Simulation summary

## LiY2MnS5 (Cmc21)
DFT (r2SCAN) results
electron density of states mass: 0.80 m_e
effective density of conduction states at 300 K: 1.8e+19 per cm³
distance to the next conduction band of its spin: 0.68 eV
hole mass: 2.4 m_e
hole density of states mass: 3.2 m_e
effective density of valence states at 300 K: 1.4e+20 per cm³

## BaLaBS$_4$ (P2$_1$/m)
DFT (r2SCAN) results
electron density of states mass: 1.6 m_e
effective density of conduction states at 300 K: 5.1e+19 per cm³
distance to the next conduction band: 0.49 eV
hole mass: 0.89 m_e
hole density of states mass: 1.8 m_e
effective density of valence states at 300 K: 6e+19 per cm³

## MgMnCm$_2$O$_6$ (P2$_1$/c)
r2SCAN+U results
electron density of states mass: 11 m_e
effective density of conduction states at 300 K: 8.6e+20 per cm³
distance to the next conduction band of its spin: 0.00 eV
hole mass: 19 m_e
hole density of states mass: 16 m_e
effective density of valence states at 300 K: 1.6e+21 per cm³

## CeTi2O6 (C2/c)
DFT (r2SCAN) results
electron density of states mass: 35 m_e
effective density of conduction states at 300 K: 5.3e+21 per cm³
distance to the next conduction band: 0.00 eV
hole mass: 3.7 m_e
hole density of states mass: 5.8 m_e
effective density of valence states at 300 K: 3.5e+20 per cm³

## FrAg$_2$CuSe$_2$ (C2/m)
r2SCAN+rVV10 results
electron density of states mass: 0.68 m_e
effective density of conduction states at 300 K: 1.4e+19 per cm³
distance to the next conduction band: 0.09 eV
hole mass: 0.72 m_e
hole density of states mass: 0.79 m_e
effective density of valence states at 300 K: 1.8e+19 per cm³

## CsTlMo$_2$O$_8$ (P$\bar{3}$m1)
DFT (r2SCAN) results
electron density of states mass: 15 m_e
effective density of conduction states at 300 K: 1.5e+21 per cm³
distance to the next conduction band: 1.16 eV
hole mass: 4.9 m_e
hole density of states mass: 16 m_e
effective density of valence states at 300 K: 1.6e+21 per cm³

## BaSrCuO$_3$ (Imm2)
DFT (r2SCAN) results
electron density of states mass: 11 m_e
effective density of conduction states at 300 K: 8.9e+20 per cm³
distance to the next conduction band of its spin: 0.96 eV
hole mass: 0.75 m_e
hole density of states mass: 7.5 m_e
effective density of valence states at 300 K: 5.2e+20 per cm³

## ZnNiF$_4$ (P$\bar{1}$)
r2SCAN+U results
electron density of states mass: 0.64 m_e
effective density of conduction states at 300 K: 1.3e+19 per cm³
distance to the next conduction band of its spin: 0.24 eV
hole mass: 7.1 m_e
hole density of states mass: 12 m_e
effective density of valence states at 300 K: 1e+21 per cm³

## Ca$_6$AlN$_5$ (P6$_3$/mcm)
DFT (r2SCAN) results
electron density of states mass: 0.39 m_e
effective density of conduction states at 300 K: 6.2e+18 per cm³
distance to the next conduction band: 1.31 eV
hole mass: 2.4 m_e
hole density of states mass: 3.7 m_e
effective density of valence states at 300 K: 1.8e+20 per cm³

## KGaGe (P$\bar{6}$m2)
DFT (r2SCAN) results
electron density of states mass: 1.1 m_e
effective density of conduction states at 300 K: 2.8e+19 per cm³
distance to the next conduction band: 1.42 eV
hole mass: 0.34 m_e
hole density of states mass: 1.3 m_e
effective density of valence states at 300 K: 3.7e+19 per cm³

## AcZrRuO$_6$ (P312)
DFT (r2SCAN) results
electron density of states mass: 6.6 m_e
effective density of conduction states at 300 K: 4.2e+20 per cm³
distance to the next conduction band of its spin: 0.12 eV
hole mass: 10 m_e
hole density of states mass: 13 m_e
effective density of valence states at 300 K: 1.1e+21 per cm³

## C$_{10}$H$_7$BF$_2$ (P2$_1$/c)
r2SCAN+rVV10 results
electron density of states mass: 13 m_e
effective density of conduction states at 300 K: 1.2e+21 per cm³
distance to the next conduction band: 0.00 eV
hole mass: 3.3 m_e
hole density of states mass: 3.8 m_e
effective density of valence states at 300 K: 1.8e+20 per cm³

## YZn$_3$P$_3$ (P6$_3$/mmc)
DFT (r2SCAN) results
electron density of states mass: 1.7 m_e
effective density of conduction states at 300 K: 5.5e+19 per cm³
distance to the next conduction band: 0.00 eV
hole mass: 0.44 m_e
hole density of states mass: 0.73 m_e
effective density of valence states at 300 K: 1.6e+19 per cm³

## BiCmO2Cl2 (P4mm)
DFT (r2SCAN) results
electron density of states mass: 0.33 m_e
effective density of conduction states at 300 K: 4.7e+18 per cm³
distance to the next conduction band of its spin: 1.23 eV
hole mass: 3.5 m_e
hole density of states mass: 9.1 m_e
effective density of valence states at 300 K: 6.8e+20 per cm³

## NbHSeS (R3m)
r2SCAN+rVV10 results
electron density of states mass: 2.2 m_e
effective density of conduction states at 300 K: 8.2e+19 per cm³
distance to the next conduction band: 0.74 eV
hole mass: 0.86 m_e
hole density of states mass: 2.7 m_e
effective density of valence states at 300 K: 1.1e+20 per cm³

## C15H10Cl2O (P-1)
r2SCAN+rVV10 results
electron density of states mass: 5.4 m_e
effective density of conduction states at 300 K: 3.2e+20 per cm³
distance to the next conduction band: 0.41 eV
hole mass: 4.3 m_e
hole density of states mass: 8.2 m_e
effective density of valence states at 300 K: 5.9e+20 per cm³